Calculated properties

an unsupported 8-cation-layer ZrO$_{2}$ ($\bar{1}$01) slab cleaved from the monoclinic P21/c phase (p(1×2) cell, clean slab) was studied in r²SCAN+rVV10 (remark: not checked against measurements; the k-mesh can miss a band edge), where its electron affinity (from the bulk band edge, mean of both faces) equals 2.53 eV. a slab model of the orthorhombic Pca21 HfO$_{2}$ (111) surface (free-standing, 4 cation layers) (uncapped clean surfaces, c-axis polar) was studied in one-shot HSE06 on r²SCAN+rVV10 orbitals and geometries (remark: not checked against measurements; the k-mesh can miss a band edge), where its electron affinity (from the bulk band edge, polarization's positive face) equals 1.04 eV and its electron affinity (from the bulk band edge, polarization's negative face) equals 2.80 eV. Within r²SCAN+rVV10, an unsupported 3-cation-layer Hf$_{0.5}$Zr$_{0.5}$O$_{2}$ (001) slab cleaved from the monoclinic P21/c phase (alternating Hf/Zr atomic layers, clean surfaces) (remark: not checked against measurements; it may have no barrier to the lower form; only metastable; the k-mesh can miss a band edge) is found to have an electron affinity (from the bulk band edge, face with the higher vacuum level) of 3.42 eV and an electron affinity (from the bulk band edge, face with the lower vacuum level) of 3.14 eV.